Calculated properties

4H-SiC, lithium on the carbon site, 4H polytype, quasi-cubic (k) C site, charge +1, Li relaxed off the site, like an interstitial beside a vacancy, no free-carrier scattering, 1e20 defects/cm³, averaged over directions by r²SCAN + T-matrix and Boltzmann transport (remark: this method missed its lab check on dopants that give free carriers; the defect's scattering is probably a little low) -> lattice thermal conductivity at 300 K with a boundary scattering length of 20 nm 21.5 W m⁻¹ K⁻¹, lattice thermal conductivity at 300 K with a boundary scattering length of 100 nm 39.7 W m⁻¹ K⁻¹, lattice thermal conductivity at 300 K with a boundary scattering length of 1000 nm 63.7 W m⁻¹ K⁻¹
wurtzite BeO (P63mc), B on O's site, charge -3, no free-carrier scattering, 1e20 defects/cm³, averaged over directions by r²SCAN + T-matrix and Boltzmann transport (remark: this method missed its lab check on dopants that give free carriers) -> LTC at 300 K with the defect modelled solely by its mass difference ΔM 331 W m⁻¹ K⁻¹
ZnInGaO4 (R3m), arsenic on the oxygen site, ordered model, (1 Ga + 3 Zn)-coordinated O site, neutral, 1 unpaired electron, 1e20 defects/cm³ by PBEsol (partly with r²SCAN force constants) + T-matrix and Boltzmann transport (remark: the same calculation in r2SCAN missed its lab check; leaves out scattering by the defect's spin or reorientation; the real, disordered material conducts heat much less well) -> in-plane (⊥ c) lattice thermal conductivity at 300 K 14.8 W m⁻¹ K⁻¹, lattice thermal conductivity along the c axis at 300 K 10.1 W m⁻¹ K⁻¹
cubic diamond (C), substitutional erbium dopant, charge +1, no free-carrier scattering, 1e20 defects/cm³ by r²SCAN + T-matrix and Boltzmann transport (remark: this method missed its lab check on dopants that give free carriers; may not be converged in the phonon mesh; rough, as its electronic state depends on the k-points; its structure depends on the supercell's size) -> LTC at 300 K with the defect modelled solely by its mass difference ΔM 500 W m⁻¹ K⁻¹, κL (300 K, defect IFC perturbation only) 421 W m⁻¹ K⁻¹
zinc-blende InP, sodium interstitial, charge +1, no free-carrier scattering, 1e20 defects/cm³ by PBEsol (partly with r²SCAN force constants) + T-matrix and Boltzmann transport (remark: the same calculation in r2SCAN missed its lab check on dopants that give free carriers; the defect's scattering is probably a little low) -> lattice thermal conductivity at 300 K with defect scattering from force-constant changes only (defect mass neglected) 30.2 W m⁻¹ K⁻¹
c-In2O3, boron on the indium site, C2-symmetric In site, charge +2, B relaxed off the site, no free-carrier scattering, 1e20 defects/cm³ by r²SCAN + T-matrix and Boltzmann transport (remark: this method missed its lab check on dopants that give free carriers; the defect's scattering is probably a little low) -> κL (300 K, defect IFC perturbation only) 9.41 W m⁻¹ K⁻¹
zinc-blende ZnSe (F-43m), Ge on Zn's site, neutral, 1e20 defects/cm³ by PBEsol (partly with r²SCAN force constants) + T-matrix and Boltzmann transport (remark: the same calculation in r2SCAN missed its lab check; from a small supercell, whose images affect the defect strongly) -> lattice thermal conductivity at 300 K with a boundary scattering length of 20 nm 3.14 W m⁻¹ K⁻¹, lattice thermal conductivity at 300 K with a boundary scattering length of 100 nm 5.29 W m⁻¹ K⁻¹, lattice thermal conductivity at 300 K with a boundary scattering length of 1000 nm 7.60 W m⁻¹ K⁻¹
rutile SnO2 (P42/mnm), interstitial Ni, charge +2, 2 unpaired electrons, no free-carrier scattering, 1e20 defects/cm³, averaged over directions by PBEsol (partly with r²SCAN force constants) + T-matrix and Boltzmann transport (remark: the same calculation in r2SCAN missed its lab check on dopants that give free carriers; the defect's scattering is probably a little low; leaves out scattering by the defect's spin or reorientation) -> lattice thermal conductivity at 300 K with defect scattering from force-constant changes only (defect mass neglected) 28.4 W m⁻¹ K⁻¹
zinc-blende AlAs (F-43m), nickel on the aluminum site, neutral, 3 unpaired electrons, 1e20 defects/cm³ by r²SCAN + T-matrix and Boltzmann transport (remark: this method missed its lab check; leaves out scattering by the defect's spin or reorientation) -> LTC at 300 K with the defect modelled solely by its mass difference ΔM 72.7 W m⁻¹ K⁻¹, κL (300 K, defect IFC perturbation only) 75.6 W m⁻¹ K⁻¹
diamond-cubic Ge (Fd-3m), substitutional iridium dopant, charge -1, no free-carrier scattering by HSE06 (partly with r²SCAN force constants) + T-matrix and Boltzmann transport (remark: the same calculation in r2SCAN missed its lab check on dopants that give free carriers; rough, as its electronic state depends on the k-points; rough, as an atom is too loosely held to be harmonic; the force constants are rough) -> κ_lat(300 K) at a defect concentration of 1×10¹⁷ cm⁻³ 63.7 W m⁻¹ K⁻¹, lattice component of the thermal conductivity at 300 K with 1 × 10¹⁸ defects per cm³ 56.6 W m⁻¹ K⁻¹, phonon thermal conductivity at 300 K and a defect density of 1 × 10¹⁹ cm⁻³ 41.3 W m⁻¹ K⁻¹, lattice heat conductivity for 1 × 10²⁰ defects per cubic centimetre at 300 K 17.8 W m⁻¹ K⁻¹, lattice thermal conductivity at 300 K for a defect concentration of 1 × 10²¹ cm⁻³ 3.97 W m⁻¹ K⁻¹
wurtzite AlN (P6_3mc), tantalum on the aluminum site, charge +1, 1 unpaired electron, no free-carrier scattering, 1e20 defects/cm³, averaged over directions by r²SCAN + T-matrix and Boltzmann transport (remark: this method missed its lab check on dopants that give free carriers; the defect's scattering is probably a little low; leaves out scattering by the defect's spin or reorientation; the force constants are rough) -> κL (300 K, defect IFC perturbation only) 160 W m⁻¹ K⁻¹
zinc-blende Ge0.5Si0.5 (F-43m), oxygen on the germanium site, ordered model, charge -1, 1 unpaired electron, O relaxed off the site, like an interstitial beside a vacancy, no free-carrier scattering by r²SCAN + T-matrix and Boltzmann transport (remark: this method missed its lab check on dopants that give free carriers; leaves out scattering by the defect's spin or reorientation; rough, as it's largely extrapolated to long waves; the real, disordered material conducts heat much less well) -> lattice thermal conductivity at 300 K for a defect concentration of 1 × 10²¹ cm⁻³ 10.7 W m⁻¹ K⁻¹
wurtzite ZnO (P63mc), Mn on Zn's site, neutral, 5 unpaired electrons, 1e20 defects/cm³ by HSE06 (partly with r²SCAN force constants) + T-matrix and Boltzmann transport (remark: the same calculation in r2SCAN missed its lab check; leaves out scattering by the defect's spin or reorientation) -> in-plane (⊥ c) lattice thermal conductivity at 300 K 52.1 W m⁻¹ K⁻¹, lattice thermal conductivity along the c axis at 300 K 53.6 W m⁻¹ K⁻¹
monoclinic HfO2 (P21/c), Ni on Hf's site, charge -2, 2 unpaired electrons, no free-carrier scattering, 1e20 defects/cm³, axes a < b < c by HSE06 (partly with r²SCAN force constants) + T-matrix and Boltzmann transport (remark: the same calculation in r2SCAN missed its lab check on dopants that give free carriers; the defect's scattering is probably a little low; leaves out scattering by the defect's spin or reorientation; the host's anharmonic force constants fit less well than usual) -> κph (∥ a, 300 K) 11.4 W m⁻¹ K⁻¹, lattice thermal conductivity along the b axis at 300 K 12.2 W m⁻¹ K⁻¹, κ_lat normal to the ab plane at 300 K 9.91 W m⁻¹ K⁻¹
wurtzite GaN (P6_3mc), manganese on the gallium site, charge +2, 2 unpaired electrons, no free-carrier scattering, 1e20 defects/cm³, averaged over directions by HSE06 (partly with r²SCAN force constants) + T-matrix and Boltzmann transport (remark: the same calculation in r2SCAN missed its lab check on dopants that give free carriers; leaves out scattering by the defect's spin or reorientation; the change in the bonds probably reaches beyond the atoms calculated; from a small supercell, whose images affect the defect strongly) -> LTC at 300 K with the defect modelled solely by its mass difference ΔM 220 W m⁻¹ K⁻¹
monoclinic Ga2O3, palladium on the gallium site, octahedral Ga site, charge +1, no free-carrier scattering, 1e20 defects/cm³, averaged over directions by HSE06 (partly with r²SCAN force constants) + T-matrix and Boltzmann transport (remark: the same calculation in r2SCAN missed its lab check on dopants that give free carriers; the defect's scattering is probably a little low) -> κL (300 K, defect IFC perturbation only) 15.4 W m⁻¹ K⁻¹